crystal, system, theory, remark, result
amorphous InGaO_x (In/Ga = 3/1), "O atom (bonded to 3 In and 1 Ga; 2.74 Å from the defect) at interstitial H (charge -1; as a hydroxyl; nearest metals Ga at 2.3 Å, Ga at 2.4 Å, In at 2.8 Å, In at 3.0 Å and In at 3.1 Å)", r2SCAN, "such values missed their lab check; a learned potential made the glass; it may ionize in a larger cell; metals trap two of the electrons, and in HSE06 such forms are almost never as stable as charge +1", C_Q(¹⁷O) 3.43 MHz; electric-field-gradient (EFG) asymmetry η 0.18
amorphous In-Ga-Zn-O (In:Ga:Zn = 3:2:1), "Ga atom (bonded to 4 O; to 6 O without the defect; 2.57 Å from the defect) at an O vacancy holding one H (charge +1; as H on metal; the missing O was bonded to 1 In, 2 Ga and 1 Zn; nearest metals Ga at 1.9 Å, In at 2.4 Å, Zn at 2.5 Å, Ga at 2.6 Å and Ga at 3.5 Å)", LAK on r²SCAN geometries, such values missed their lab check; a learned potential made the glass, ⁷¹Ga quadrupole coupling constant (C_Q) -20.1 MHz
O2 adsorbed on bare Ru(10-10), "coverage 1.09 per nm², intact", rev-vdW-DF2, "at best metastable, as a reacted form is lower in r2SCAN+rVV10", d_min(O_ads-Ru_surf) 2.15 Å
2H-aluminum nitride, "substitutional cobalt impurity at the aluminum site, charge -1, 3 unpaired electrons", PBEsol (partly with r²SCAN force constants) + T-matrix, not checked against measurements; the defect's scattering is probably a little low; a charged defect's resonance can depend on the cell's size; leaves out scattering by the defect's spin or reorientation, lowest phonon resonance frequency (sharp or broad resonance) in the scattering phase shifts 4.5 THz
monoclinic zirconia, "complex of a substitutional yttrium impurity at the zirconium site and a substitutional chlorine impurity at the oxygen site, charge -1, spin 1/2, on the O site with 3 Zr at a mean 2.09 Å, about C1 symmetry, nucleus: Zr with 6 O at 2.09 to 2.29 Å and 1 Cl at 2.46 Å, with the most spin", r²SCAN on HSE06 geometries, -, atomic spin population (Voronoi partitioning) 0.358 electrons
wurtzite AlN with Mg on 16.7% of the cation sites and Zr on 16.7% of the cation sites, "(0001) film at -1% biaxial strain, one quasi-random Al32Mg8Zr8N48 cell, lowest unconstrained path found for polarization reversal in 48 formula units", HSE06 on r²SCAN+rVV10 geometries, -, calculated band gap (at the transition state) 3.01 eV
amorphous GeS2, "reaction Ge-S + HBr → Ge-Br + H-S of one molecule with one Ge-S bond, at one 2.27 Å bond picked as typical, with the attacked Ge bonded to 4 S, and the leaving S to 2 Ge at an angle of 82° to the bond, at the transition state", r²SCAN+rVV10, a learned potential made the glass, distance of the departing sulfur atom from the attacked germanium atom 2.71 Å; distance between the attacked Ge and the Br of the molecule 2.52 Å; distance between the attacking molecule's bromine and the transferring hydrogen 2.55 Å; S···H distance (leaving atom to transferred atom) 1.35 Å
gaseous MoClBr3, name: tribromochloromolybdenum, binary-encounter-Bethe (BEB) theory on G0W0 levels//ωB97X-D3(BJ), not checked against measurements, electron-impact total ionization cross section (TICS) at 10 eV 0.160 Å²; electron-impact total ionization cross section (TICS) at 12 eV 0.872 Å²; electron-impact total ionization cross section (TICS) at 15 eV 4.30 Å²; electron-impact total ionization cross section (TICS) at 20 eV 9.76 Å²; electron-impact total ionization cross section (TICS) at 30 eV 16.2 Å²; electron-impact total ionization cross section (TICS) at 50 eV 20.5 Å²